formula	case	method	remark	result
(2×1)-reconstructed Si(100) carrying one H on every dimer atom and 3.4 adsorbed HF/nm²	reaction HF(g) → HF(surface, split or whole), 1.18 nm² slab cell	RPBE//r2SCAN+rVV10	r2SCAN+rVV10 missed its lab check on metals; a rebuilt layer, which a real surface needn't reach	mean reaction energy (from zero up to this coverage) -0.90 eV; mean reaction energy (from 2.5 per nm² up to this coverage) -1.15 eV
initially bare Cu(110), after adsorbing 22.3 O per nm²	reaction H2O(g) → O(surface) + H2(g), 0.72 nm² cell	rev-vdW-DF2//r2SCAN+rVV10	r2SCAN+rVV10 missed its lab check; a rebuilt layer, which a real surface needn't reach; r2SCAN+rVV10's magnetism here may be an artefact	mean reaction energy (from zero up to this coverage) 0.98 eV
initially clean amorphous HfO2 after adsorption of 2.5 HBr/nm²	reaction HBr(g) → HBr(surface, split or whole), 1.20 nm² slab cell	RPBE//r2SCAN+rVV10	not checked against measurements; a rebuilt layer, which a real surface needn't reach; one patch of a glass that a learned potential made	mean reaction energy (from zero up to this coverage) -1.17 eV; mean reaction energy (from 0.8 per nm² up to this coverage) -0.85 eV
Al(100) surface carrying 9.4 adsorbed fluorine atoms per nm², with no termination before adsorption	reaction F(g) → F(surface), 1.27 nm² slab cell	r2SCAN+rVV10	this method missed its lab check; a rebuilt layer, which a real surface needn't reach	mean reaction energy (from zero up to this coverage) -5.64 eV